Simulation summary

According to DFT-r2SCAN, DyMn6Sn6 (space group P6/mmm) has a mean Bader charge (Dy) of 1.47 e, a mean Bader charge (Mn) of 0.27 e and a mean Bader charge (Sn) of -0.51 e.
At the DFT-r2SCAN level, BiO6OsSr (space group P-31c) shows a mean Bader basin volume (Sr) of 17.8 Å³, a mean Bader basin volume (Bi) of 17.1 Å³, a mean Bader basin volume (Os) of 9.8 Å³ and a mean Bader basin volume (O) of 15.5 Å³.
At the DFT-r2SCAN level, BaZn2O3 (space group Immm) shows a mean electron effective mass of 0.34 m_e.
According to DFT-r2SCAN, AgPd12Sn3 (space group P4/mmm) has a plasma frequency of 2.94 eV, a rms Fermi velocity of 2.69 ×10⁵ m/s, a resistivity times mean free path of 17.6 ×10⁻¹⁶ Ω m², a lowest plasma frequency of 2.63 eV, a highest plasma frequency of 3.08 eV and a resistivity times mean free path along best axis of 16.8 ×10⁻¹⁶ Ω m².
At the r2SCAN+U level, Fe3O20P6 (space group C2221) shows an electron mass (along c) of 9.8 m_e and an electron mass (along a) of 35 m_e.
At the DFT-r2SCAN level, Bi2CrTi6 (space group P-62m) shows a states at the Fermi level per eV per atom of its element (Ti 3d) of 0.88, a states at the Fermi level per eV per atom of its element (Cr 3d) of 0.67, a states at the Fermi level per eV per atom of its element (Bi 6s) of 0.005 and a states at the Fermi level per eV per atom of its element (Bi 6p) of 0.090.
At the r2SCAN+rVV10 level, Ba4IrSe (space group C2/m) shows a mean interband ε2 from 800 to 2500 nm of 11.
According to DFT-r2SCAN, Ba2AuIn3Sn4 (space group P-4m2) has a unscreened plasma energy of free electrons of 4.52 eV, a least unscreened plasma energy over polarisations of 1.68 eV, a lowest plasmon of 10.85 eV, a plasmonic quality −ε1/ε2 at 633 nm of 0.15, a sunlight absorbed by an opaque piece of 39 % and a daylight through a 10 nm film of 21 %.
At the DFT-r2SCAN level, Ba3Si2 (space group P43212) shows a bulk modulus of 32 GPa.
At the r2SCAN+rVV10 level, ordered Ba0.5Sr1.5Pt (space group C2/m) shows a states at the Fermi level per eV per atom of its element (Ba 5d) of 0.48, a states at the Fermi level per eV per atom of its element (Sr 4d) of 0.32 and a states at the Fermi level per eV per atom of its element (Pt 5d) of 0.046.
According to r2SCAN+rVV10 shifted to the HSE06 gap, C6H4AgN3O3 (space group P21/c) has an onset of direct absorption at 1 per μm of 3.72 eV, a calculated onset above band gap of 0.03 eV, an onset of direct absorption at 10 per μm of 4.57 eV, a direct absorption at 589 nm of 0.00 per μm and an efficiency of an ideal solar cell 0.5 μm thick by direct absorption of 0.5 %.
According to DFT-r2SCAN, Ru5Sc6Si (space group Cmmm) has an absorption of a small sphere in water (400 to 700 nm) of 14 μm²/μm³ and an absorption of a small sphere in water (700 to 1350 nm) of 6.8 μm²/μm³.
According to r2SCAN+U, BaK2MnO8V2 (space group P-3m1) has a site moments (Mn) of 4.23 μB and a site moments (V) of 0.07 μB.
At the r2SCAN+rVV10 shifted to the HSE06 gap level, C3H10Cu2N14 (space group P-1) shows a refractive index at long wavelengths of 1.90, an electronic permittivity of 3.61, a refractive index at 589 nm of 2.00, a birefringence at long wavelengths of 0.420, a birefringence at 589 nm of 0.518 and an onset of direct absorption at 1 per μm of 2.63 eV.
According to r2SCAN+rVV10, C14H28N2O12Zn (space group P-1) has a bulk modulus of 22 GPa.
According to DFT-r2SCAN, LaZn10Al2 (space group Fmmm) has a permittivity at 633 nm (ε1) of -19 and a permittivity at 633 nm (ε2) of 47.